TaLaCa2Se6 (R-3)
functional: PBEsol
θD^el: 232.0 K

CuSr2LiAs2 (P-6m2)
functional: PBEsol
θD^el: 336.2 K

NbVPd8 (Cmmm)
functional: PBEsol
θD^el: 352.6 K

Ca3SeC3 (P-6m2)
functional: PBEsol
θD^el: 402.8 K

TiRhAl2 (P4/mmm)
functional: PBEsol
θD^el: 506.6 K

YLaLi2Te4 (P2/m)
functional: PBEsol
θD^el: 202.8 K

AlAgSiS4 (I-4)
functional: PBEsol
θD^el: 296.1 K

PdSr2 (I4/mmm)
functional: HSE06
θD^el: 164.7 K

Cs2HSeI (P21/m)
functional: PBEsol
θD^el: 97.65 K

CuRuMgSi (F-43m)
functional: PBEsol
θD^el: 340.7 K

Pd2InGa (P4/mmm)
functional: PBEsol
θD^el: 252.2 K

GaIn2Zr (I4/mmm)
functional: PBEsol
θD^el: 340.4 K